{"compound": "ordered Mg2.5Zn0.5In", "space_group": "I4/mmm", "method": "DFT-r2SCAN", "interband ε2 (0.5 eV)": 143, "interband ε2 (0.75 eV)": 53, "interband ε2 (1 eV)": 23, "interband ε2 (1.25 eV)": 36, "interband ε2 (1.5 eV)": 47, "interband ε2 (2 eV)": 14}
{"compound": "copper cobalt fluoride (CuCo2F9)", "space_group": "C2", "method": "r2SCAN+U", "nearest neighbours (Co–F) [Å]": 1.83, "nearest neighbours (Cu–F) [Å]": 1.87}
{"compound": "ordered Cd0.5Zn0.5Te", "space_group": "P-4m2", "method": "r2SCAN+SOC", "r2SCAN gap with the coupling [eV]": 1.15}
{"compound": "lanthanum gold nitride (La2AuN)", "space_group": "Pnma", "method": "r2SCAN+rVV10", "interband ε2 (3 eV)": 6.7, "interband ε2 (5 eV)": 8.8}
{"compound": "RaGe7P12", "space_group": "R-3", "method": "DFT-r2SCAN", "energy above hull [meV/atom]": 0.0, "cohesive energy [eV/atom]": 3.68, "density [g/cm³]": 4.15, "formation energy with spin-orbit coupling [eV/atom]": -0.217}
{"compound": "(C6H8N4)Cl2", "space_group": "C2/m", "method": "r2SCAN+rVV10", "bulk over shear modulus": 2.74, "longitudinal sound speed [km/s]": 3.84, "transverse sound speed [km/s]": 1.90, "mean sound speed [km/s]": 2.13, "Debye temperature [K]": 286, "minimum lattice thermal conductivity [W/(m K)]": 0.86}
{"compound": "sodium lithium gadolinium iodide (Na2LiGdI6)", "space_group": "C2", "method": "r2SCAN+rVV10", "net magnetic moment [μB per atom]": 0.70}
{"compound": "MgInAlO4", "space_group": "P4122", "method": "DFT-r2SCAN", "mean Bader basin volume (Mg) [Å³]": 5.4, "mean Bader basin volume (In) [Å³]": 11.3, "mean Bader basin volume (Al) [Å³]": 3.2, "mean Bader basin volume (O) [Å³]": 14.3}
{"compound": "plutonium nickel antimonide (Pu2NiSb4)", "space_group": "P-4m2", "method": "r2SCAN+rVV10", "states at the Fermi level [per eV per atom]": 0.52}
{"compound": "K5SiO4(OH)", "space_group": "C2/m", "method": "DFT-r2SCAN", "field gradient Vzz (H) [×10²¹ V/m²]": 4.64, "field gradient's asymmetry (H)": 0.01, "quadrupole coupling size (H) [MHz]": 0.321, "highest NQR line (H) [MHz]": 0.241, "field gradient Vzz (Si) [×10²¹ V/m²]": -0.34, "field gradient's asymmetry (Si)": 0.90}
{"compound": "Nb4FeCo", "space_group": "I422", "method": "DFT-r2SCAN", "shear modulus [GPa]": 53.1, "Young's modulus [GPa]": 145, "Poisson ratio": 0.37, "density [g/cm³]": 8.55, "hydrostatic bulk modulus [GPa]": 180, "universal anisotropy index": 0.17}
{"compound": "YGa2Si", "space_group": "P4/mmm", "method": "DFT-r2SCAN", "volume [Å³ per atom]": 18.8}
{"compound": "LaHgO2Br", "space_group": "P2_1/m", "method": "DFT-r2SCAN", "electrons per atom (filled shells, O 2p)": 4.9, "band centre from the valence band top (filled shells, O 2p) [eV]": -1.79, "electrons per atom (filled shells, Br 4p)": 5.5, "band centre from the valence band top (filled shells, Br 4p) [eV]": -1.29}
{"compound": "LuSb2O4I", "space_group": "P4/mmm", "method": "r2SCAN shifted to the HSE06 gap", "refractive index at long wavelengths": 2.59, "electronic permittivity": 6.70, "refractive index at 589 nm": 2.92, "birefringence at long wavelengths": 0.095, "birefringence at 589 nm": 0.193, "onset of direct absorption at 1 per μm [eV]": 2.13}
{"compound": "Ni-Cu compound Ni3Cu2", "space_group": "R-3m", "method": "DFT-r2SCAN", "colour CIELAB (L*)": 85, "colour CIELAB (a*)": 1, "colour CIELAB (b*)": 4, "colour CIELAB (C*)": 4}
{"compound": "Sr-Mg-Sn compound SrMg4Sn2", "space_group": "P4_2/mnm", "method": "DFT-r2SCAN", "resistivity times mean free path along worst axis [×10⁻¹⁶ Ω m²]": 32.1}
{"compound": "CaNiP2O7", "space_group": "P2_1/c", "method": "r2SCAN+U", "distance to the next valence band of its spin [eV]": 0.05}
{"compound": "CrAmTeO6", "space_group": "P-31c", "method": "r2SCAN+U", "field gradient Vzz (Cr) [×10²¹ V/m²]": 0.84, "field gradient's asymmetry (Cr)": 0.20, "quadrupole coupling size (Cr) [MHz]": 3.03, "highest NQR line (Cr) [MHz]": 1.52, "field gradient Vzz (Te) [×10²¹ V/m²]": 3.23, "field gradient's asymmetry (Te)": 0.60}
{"compound": "zirconium nickel antimonide (ZrNi4Sb)", "space_group": "F-43m", "method": "DFT-r2SCAN", "magnetisation [T]": 0.16, "spin polarisation at Fermi level [%]": -56}
{"compound": "lithium iron bromide (LiFe2Br8)", "space_group": "P-1", "method": "r2SCAN+U+rVV10", "electrons per atom (filled shells, Fe 3d)": 6.0, "band centre from the valence band top (filled shells, Fe 3d) [eV]": -5.41, "electrons per atom (filled shells, Br 4p)": 5.4, "band centre from the valence band top (filled shells, Br 4p) [eV]": -1.54}
{"compound": "Sc-Hf-Fe-Bi compound Sc3Hf3FeBi2", "space_group": "P-62m", "method": "DFT-r2SCAN", "electrons per atom (filled shells, Bi 6s)": 1.6, "band centre from the Fermi level (filled shells, Bi 6s) [eV]": -11.62, "electrons per atom (filled shells, Bi 6p)": 3.9, "band centre from the Fermi level (filled shells, Bi 6p) [eV]": -3.24}
{"compound": "Pd-Pt-Au compound Pd5PtAu2", "space_group": "Pbam", "method": "DFT-r2SCAN", "volume [Å³ per atom]": 15.6}
{"compound": "NbMn", "space_group": "Pm-3m", "method": "DFT-r2SCAN", "absorption of a small sphere in water (400 to 700 nm) [μm²/μm³]": 6.9, "absorption of a small sphere in water (700 to 1350 nm) [μm²/μm³]": 2.1}
{"compound": "palladium zirconium sulfide (PdZr2S4)", "space_group": "Cm", "method": "DFT-r2SCAN", "nearest neighbours (Pd–S) [Å]": 2.36, "nearest neighbours (Zr–S) [Å]": 2.51}